Crystal, Symmetry, Case, Functional, Result
rhombohedral Sc8ZrN6, R-3, -, r2SCAN, plasma energy in r2SCAN 3.22 eV; resistivity at 300 K of a square wire 8 nm wide in r2SCAN 31.7 μΩ cm; phonon-limited resistivity at 77 K by Ziman's formula in r2SCAN 1.19 μΩ cm; Drude lifetime of the electrons at 300 K in r2SCAN 19.5 fs; rise of the phonon-limited resistivity with temperature at 300 K 0.473 % per K; ratio of the highest to the lowest resistivity by direction in r2SCAN 5.85
Ti2TlC, R-3m, spin-orbit: if heavy, "the bands' velocities (r²SCAN, with PBEsol's spin-orbit correction)", plasma energy in r2SCAN 3.77 eV
rhombohedral Pm2BiI2, R-3m, -, r2SCAN, plasma energy in r2SCAN 2.85 eV; resistivity at 300 K of a square wire 8 nm wide in r2SCAN 52.2 μΩ cm; phonon-limited resistivity at 77 K by Ziman's formula in r2SCAN 11.06 μΩ cm; Drude lifetime of the electrons at 300 K 11.8 fs; rise of the phonon-limited resistivity with temperature at 300 K in r2SCAN 0.342 % per K; ratio of the highest to the lowest resistivity by direction in r2SCAN 121.13
tetragonal DyNiCuSi2, P4/nmm, -, r2SCAN, plasma energy in r2SCAN 4.89 eV; resistivity at 300 K of a square wire 8 nm wide in r2SCAN 22.3 μΩ cm; phonon-limited resistivity at 77 K by Ziman's formula in r2SCAN 2.03 μΩ cm; Drude lifetime of the electrons at 300 K in r2SCAN 14.0 fs; rise of the phonon-limited resistivity with temperature at 300 K in r2SCAN 0.381 % per K; ratio of the highest to the lowest resistivity by direction in r2SCAN 1.70
monoclinic Ti5VC4, C2/m, -, r2SCAN, plasma energy in r2SCAN 2.67 eV; resistivity at 300 K of a square wire 8 nm wide in r2SCAN 74.0 μΩ cm; phonon-limited resistivity at 77 K by Ziman's formula in r2SCAN 7.09 μΩ cm; Drude lifetime of the electrons at 300 K in r2SCAN 8.8 fs; rise of the phonon-limited resistivity with temperature at 300 K in r2SCAN 0.436 % per K; ratio of the highest to the lowest resistivity by direction 1.94
orthorhombic Sc3Hf3Os4Ir2, Pmm2, -, r2SCAN, plasma energy in r2SCAN 4.53 eV; resistivity at 300 K of a square wire 8 nm wide in r2SCAN 15.8 μΩ cm; phonon-limited resistivity at 77 K by Ziman's formula in r2SCAN 0.45 μΩ cm; Drude lifetime of the electrons at 300 K 82.4 fs; rise of the phonon-limited resistivity with temperature at 300 K in r2SCAN 0.367 % per K; ratio of the highest to the lowest resistivity by direction in r2SCAN 1.29
Ta3GaAl, Cmmm, spin-orbit: if heavy, "the bands' velocities (r²SCAN, with PBEsol's spin-orbit correction)", plasma energy in r2SCAN 3.57 eV
Mg10N, C2/m, -, r2SCAN, plasma energy in r2SCAN 4.70 eV; resistivity at 300 K of a square wire 8 nm wide in r2SCAN 22.9 μΩ cm; phonon-limited resistivity at 77 K by Ziman's formula in r2SCAN 1.40 μΩ cm; Drude lifetime of the electrons at 300 K in r2SCAN 18.4 fs; rise of the phonon-limited resistivity with temperature at 300 K in r2SCAN 0.389 % per K; ratio of the highest to the lowest resistivity by direction 1.65
tetragonal LiSr4, I4/mmm, -, r2SCAN, plasma energy in r2SCAN 2.80 eV; resistivity at 300 K of a square wire 8 nm wide in r2SCAN 47.5 μΩ cm; phonon-limited resistivity at 77 K by Ziman's formula in r2SCAN 4.90 μΩ cm; Drude lifetime of the electrons at 300 K in r2SCAN 26.4 fs; rise of the phonon-limited resistivity with temperature at 300 K in r2SCAN 0.347 % per K; ratio of the highest to the lowest resistivity by direction in r2SCAN 1.39
Mg4NiPt, I422, spin-orbit: if heavy, "the bands' velocities (r²SCAN, with PBEsol's spin-orbit correction)", plasma energy in r2SCAN 3.85 eV
fluorite-type PtSn2, -, spin-orbit: if heavy, "the bands' velocities (r²SCAN, with PBEsol's spin-orbit correction)", plasma energy in r2SCAN 5.41 eV
hexagonal TiWN2, P-6m2, spin-orbit: if heavy, "the bands' velocities (r²SCAN, with PBEsol's spin-orbit correction)", plasma energy in r2SCAN 1.59 eV
ZrTaN, P4/nmm, -, "the bands' velocities (r²SCAN, with PBEsol's spin-orbit correction)", plasma energy in r2SCAN 5.08 eV